Computed values

At the LAK on r²SCAN geometries level, an O atom (bonded to 2 In and 2 Zn at 1.96 to 2.49 Å) in amorphous InGaZnO4 (defect-free, quenched sample 3) (remark: such values missed their lab check; a learned potential made the glass) shows a ¹⁷O quadrupolar coupling constant C_Q of 3.67 MHz.